SnPb2Se2Te (space group P-3m1) by PBEsol => formation energy -0.44 eV/atom
YSc3Al2N6 (space group Cm) by PBE+D2 (remark: doubtful: it includes the strain energy of another functional's geometry) => formation energy -1.59 eV/atom
NiGaZn2 (space group P4/mmm) by PET-OMat-S (machine-learned potential) => formation energy -0.10 eV/atom
eulytite (bismuth orthosilicate) by LDA => formation energy -2.16 eV/atom
cubic cobalt diselenide (space group Pa-3) by PBEsol => formation energy -0.38 eV/atom; vs experimental value: formation enthalpy = -92.5 kJ/mol (298.15 K, from cell measurements at 343 to 431 K, electrochemical cell)
In2B5P2Sb5 (space group Cm) by PBEsol => formation energy 0.34 eV/atom
WPF (space group P-6m2) by PET-MAD-S 1.6 (machine-learned potential) (remark: doubtful: it includes the strain energy of another functional's geometry) => formation energy -0.51 eV/atom
Hf5ZrC2N4 (space group P-3m1) by PBE => formation energy -1.63 eV/atom
Pd2AuBi (space group Fm-3m) by PET-OMAD-S (machine-learned potential) => formation energy -0.21 eV/atom
manganese ditelluride (space group Fd-3m) by r2SCAN (remark: doubtful: it includes the strain energy of another functional's geometry) => formation energy -0.40 eV/atom; vs experimental value: MnTe2 (Pa-3): formation enthalpy = -125.6 kJ/mol
NaCdC12 (space group P6/mmm) by r2SCAN (remark: doubtful: it includes the strain energy of another functional's geometry) => formation energy -0.03 eV/atom
PdAuGe2 (space group Pmn21) by PBEsol => formation energy -0.22 eV/atom
HfZrTaN3 (space group P3m1) by LAK (remark: doubtful: it includes the strain energy of another functional's geometry) => formation energy -1.47 eV/atom
LiCa2Ni7 (space group P-4m2) by PBE => formation energy 0.03 eV/atom
Sn2Ge3Si7 (space group Cm) by LAK (remark: doubtful: it includes the strain energy of another functional's geometry) => formation energy 0.17 eV/atom
V3Zn2C (space group P4132) by PBE => formation energy -0.26 eV/atom
Ru2CoNiSi8 (space group P2/m) by PET-OMat-S (machine-learned potential) => formation energy -0.35 eV/atom
Nb4Zn3In6Si3 (space group Pmm2) by PET-OMat-S (machine-learned potential) => formation energy 0.01 eV/atom
Ti6AlSiC4 (space group P-6m2) by PW91 (remark: doubtful: it includes the strain energy of another functional's geometry) => formation energy -0.88 eV/atom
Zr2FeCo3 (space group R-3m) by PBEsol (remark: doubtful: it includes the strain energy of another functional's geometry) => formation energy -0.32 eV/atom
La3Fe5SnO14 (space group P321) by PBE+U => formation energy -2.47 eV/atom
AuAlO2 (space group P4/mmm) by PBE+D3(BJ) => formation energy -1.10 eV/atom
Ru2AsS (space group Pmm2) by LDA => formation energy -0.10 eV/atom
SiO2 (space group I41/amd) by r2SCAN => formation energy -2.81 eV/atom; vs experimental value: SiO2 (cristobalite): formation enthalpy = -909.5 kJ/mol (298 K, marked uncertain)